Calculated properties

Tl2Pb2O3 [C2/c, monoclinic] by DFT (r2SCAN) => mass density 9.12 g cm⁻³, energy above the lowest-energy combination of other phases 24 meV/atom, cohesive energy 3.59 eV atom⁻¹
TcOsGa2AlGe [C2], (13-1) surface by DFT (r2SCAN) (remark: may be polar) => E_surf 1.84 J m⁻²
Re3CoIr [Cmcm, orthorhombic], gap: HSE06, wavelength: 365, period: 100, width: 30, height: 150 by Meep, on r²SCAN => wire-grid polarizer extinction ratio at 365 nm 44.2 dB, WGP transmission T (λ = 365 nm) 63 %
In2Sn2Bi [Cmcm, orthorhombic] by DFT (r2SCAN) => mass density 7.73 g cm⁻³, energy above the lowest-energy combination of other phases 153 meV/atom, cohesive energy 2.60 eV atom⁻¹, DOS at the Fermi level 0.49 per eV per atom
AlHf6O9N3 [R3, rhombohedral], temperature: 300 by hybrid DFT (HSE06) => phonon thermal conductivity along c at 300 K from Boltzmann transport calculations with the HSE06 hybrid functional 4.67 W/m·K
InTa7O19 [P-6c2] by hybrid DFT (HSE06) => E_f -2.79 eV atom⁻¹
Ni3Ga4 [Ia-3d] by DFT (r2SCAN) => net spin moment 0.00 μB per atom
Pr2O2S [P-3m1, trigonal] by hybrid DFT (HSE06) (remark: 4f levels left out) => calculated lowest direct bandgap 4.55 eV
ordered Sn0.5Ge0.5Te [Cm, monoclinic] by r²SCANh => net spin moment 0.00 μB per atom
Cs4Dy3BiSe2S6(02-21) [R-3m, rhombohedral] by DFT (r2SCAN) => E_surf 0.43 J m⁻²
CdAs4 [P41212], (201) surface by r²SCAN+rVV10 (remark: may be polar) => E_surf 0.68 J m⁻²
BaTiO(BO3)F [P6_3, hexagonal] by DFT (r2SCAN) => static dielectric constant 12.1
Be4Si2CN4 [I-4m2, tetragonal] by r²SCAN+rVV10 => atomic volume 8.0 A^3/atom
BaPr2Se3 [P-3m1, trigonal] by DFT (r2SCAN) => coherence length ξ of the defect-free superconductor calculated with the r2SCAN functional 1398 nm, clean-limit London penetration depth (r2SCAN) 76 nm, r2SCAN-calculated λ × mean-squared phonon energy 68 meV², logarithmic moment ω_log of the Eliashberg spectral function at the r2SCAN level 10.6 meV
K3LiMg2Ge2O8 [Pca2_1, orthorhombic] by r²SCAN+rVV10 => bulk modulus K 57 GPa
Zr3Mo2Ge3 [P63/mcm] by DFT (r2SCAN) => bulk modulus K 161 GPa